First-principles data

BiSbOS2 (Ima2, #46) was studied in rev-vdW-DF2, where its electron effective mass m* equals 0.35 m₀.
Within r²SCAN, SrCa4CdTe6 (C2/m) is found to have an electron effective mass m* of 1.01 m₀.
ordered Mg0.2Cd0.8Te0.4S0.6 (Cm, #8) was studied in r²SCAN, where its electron effective mass m* equals 0.15 m₀.
Within WC, SrCaO2 (I41/amd) is found to have an electron effective mass m* of 0.55 m₀.
Within r2SCAN+D3(BJ)-ATM, MoMgO4 (C2/c, #15) is found to have an electron effective mass m* of 4.35 m₀.
LiZn2AlSe4 (I-4) was studied in HSE06, where its electron effective mass m* equals 0.19 m₀.
Within rev-vdW-DF2, ordered Cd0.8Zn0.2Se (I-4m2, #119) is found to have an electron effective mass m* of 0.05 m₀.
Within SCAN, ordered AlAs0.6Sb0.4 (Imm2, #44) is found to have an electron effective mass m* of 0.33 m₀.
CsNO2 (Imm2) was studied in r²SCAN (remark: doubtful), where its electron effective mass m* equals 4.01 m₀.
Within LDA, ZrK2ClI3Br2 (Cm, #8) is found to have an electron effective mass m* of 1.04 m₀.
Within optPBE-vdW, GaZn2AgTe4 (I-42m, #121) is found to have an electron effective mass m* of 0.05 m₀.
Pb2HfGeO8 (Cmm2, #35) was studied in vdW-DF-cx, where its electron effective mass m* equals 0.19 m₀.
Within r²SCAN, ordered Hg0.4Zn0.6Se (R3m, #160) (remark: doubtful: the gap is so narrow that the bands may be inverted) is found to have an electron effective mass m* of 0.04 m₀.
Within r2SCAN+rVV10, Li2Pb2S3 (C2/m) is found to have an electron effective mass m* of 0.25 m₀.
MgAu2SiTe4 (I-42m) was studied in mBJ, where its electron effective mass m* equals 0.08 m₀.
Within HSE06, In3Al3PSb5 (P3m1) (remark: doubtful: the gap is so narrow that the bands may be inverted) is found to have an electron effective mass m* of 0.08 m₀.
Within MGGAC, AgBO2 (C2/c, #15) is found to have an electron effective mass m* of 0.69 m₀.
Lu3InO4F4 (P1) was studied in PBEsol, where its electron effective mass m* equals 0.49 m₀.
MoKCs2BrF5 (I4mm, #107) was studied in r²SCAN (remark: doubtful), where its electron effective mass m* equals 4.54 m₀.
Mg6PbO8 (Fm-3m) was studied in PBEsol, where its electron effective mass m* equals 0.33 m₀.
Within r2SCAN+D3(BJ), Tl3InH4S4 (P1) is found to have an electron effective mass m* of 0.31 m₀.
Cd2ZnPbSe2Te2 (Cm, #8) was studied in HISS, where its electron effective mass m* equals 0.23 m₀.
BiAlCl6 (P312, #149) was studied in r2SCAN+D3(BJ), where its electron effective mass m* equals 1.40 m₀.
Within LAK, VAu3Te4 (P-43m, #215) (remark: doubtful) is found to have an electron effective mass m* of 3.00 m₀.